When polar orthorhombic (Pca21) Hf0.5Zr0.5O2 with La on 6.25% of the cation sites and H on 3.12% of the anion sites (stress-free, one quasi-random Hf15Zr15La2O62H2 cell, single domain, axis 1 the long one and 3 along the polarization as counted from fluorite) is calculated with DFT-LDA (remark: not checked against measurements), the elastic constant C44 is 89 GPa, the elastic constant C55 is 89 GPa and the elastic constant C66 is 122 GPa.
We ran r²SCAN+rVV10 on vacancy-compensated Ca-doped Pca2₁ ZrO$_{2}$, Ca on 6.25% of cation sites and vacancies on 3.12% of O sites ((111) film at 0% biaxial strain, one quasi-random Zr30Ca2O62 cell, single domain, axis 1 the long one and 3 along the polarization as counted from fluorite) (remark: not checked against measurements; the polar phase is strongly distorted) and found that its elastic constant C44 is 69 GPa, its elastic constant C55 is 59 GPa and its elastic constant C66 is 82 GPa.
When polar orthorhombic Hf$_{0.5}$Zr$_{0.5}$O$_{2}$ with Ti substituting for 12.5% of the cations ((001) film at -2% biaxial strain, one quasi-random Hf14Zr14Ti4O64 cell, single domain, axis 1 the long one and 3 along the polarization as counted from fluorite) is calculated with GGA-PBEsol (remark: not checked against measurements), the elastic constant C44 is 85 GPa, the elastic constant C55 is 94 GPa and the elastic constant C66 is 141 GPa.
When Ce-doped Pca21 ZrO$_{2}$, 12.5% of cation sites, with (100)-layered dopants occupying adjacent cation planes in sequence (stress-free, Zr28Ce4O64 cell, single domain, axis 1 the long one and 3 along the polarization as counted from fluorite) is calculated with r²SCAN+rVV10 (remark: not checked against measurements), the elastic constant C44 is 84 GPa, the elastic constant C55 is 82 GPa and the elastic constant C66 is 114 GPa.
We ran r2SCAN meta-GGA on La- and V-codoped o-ZrO$_{2}$ (Pca2₁), La at 9.38% and V at 9.38% of the cation sublattice (stress-free, one quasi-random Zr26La3V3O64 cell, single domain, axis 1 the long one and 3 along the polarization as counted from fluorite) (remark: not checked against measurements; the polar phase is strongly distorted) and found that its elastic constant C44 is 56 GPa, its elastic constant C55 is 19 GPa and its elastic constant C66 is 57 GPa.
We ran r2SCAN meta-GGA on vacancy-compensated Pr-doped Pca2₁ ZrO$_{2}$, Pr on 12.5% of cation sites and vacancies on 3.12% of O sites (stress-free, one quasi-random Zr28Pr4O62 cell, single domain, axis 1 the long one and 3 along the polarization as counted from fluorite) (remark: not checked against measurements; the polar phase is strongly distorted) and found that its elastic constant C44 is 66 GPa, its elastic constant C55 is 55 GPa and its elastic constant C66 is 74 GPa.
When polar orthorhombic (Pca21) Hf0.25Zr0.75O2 with Y on 6.25% of the cation sites and compensating vacancies on 1.56% of the O sites (stress-free, one quasi-random Zr23Hf7Y2O63 cell, single domain, axis 1 the long one and 3 along the polarization as counted from fluorite) is calculated with r²SCAN+rVV10 (remark: not checked against measurements), the elastic constant C44 is 84 GPa, the elastic constant C55 is 80 GPa and the elastic constant C66 is 115 GPa.
When Sr- and Mo-codoped o-HfO$_{2}$ (Pca2₁), Sr at 3.12% and Mo at 3.12% of the cation sublattice (stress-free, one quasi-random Hf30SrMoO64 cell, single domain, axis 1 the long one and 3 along the polarization as counted from fluorite) is calculated with r2SCAN meta-GGA (remark: not checked against measurements), the elastic constant C44 is 90 GPa, the elastic constant C55 is 81 GPa and the elastic constant C66 is 124 GPa.
We ran DFT-LDA on HfO$_{2}$ (polar orthorhombic, No. 29) doped with Sc on 6.25% of cation sites and H on 3.12% of anion sites (stress-free, one quasi-random Hf30Sc2O62H2 cell, single domain, axis 1 the long one and 3 along the polarization as counted from fluorite) (remark: not checked against measurements) and found that its elastic constant C44 is 91 GPa, its elastic constant C55 is 98 GPa and its elastic constant C66 is 136 GPa.
When Y- and Mo-codoped o-Hf$_{0.5}$Zr$_{0.5}$O$_{2}$ (Pca2₁), Y at 12.5% and Mo at 6.25% of the cation sublattice (stress-free, one quasi-random Hf13Zr13Y4Mo2O64 cell, single domain, axis 1 the long one and 3 along the polarization as counted from fluorite) is calculated with HSE06 hybrid DFT (remark: not checked against measurements), the elastic constant C44 is 79 GPa, the elastic constant C55 is 57 GPa and the elastic constant C66 is 102 GPa.
When polar orthorhombic (Pca21) ZrO2 with Tb on 18.8% of the cation sites and compensating vacancies on 4.69% of the O sites (stress-free, one quasi-random Zr26Tb6O61 cell, single domain, axis 1 the long one and 3 along the polarization as counted from fluorite) is calculated with HSE06 hybrid DFT (remark: not checked against measurements; the polar phase is strongly distorted; a more distorted form of the stress-free polar phase is lower), the elastic constant C44 is 66 GPa, the elastic constant C55 is 53 GPa and the elastic constant C66 is 73 GPa.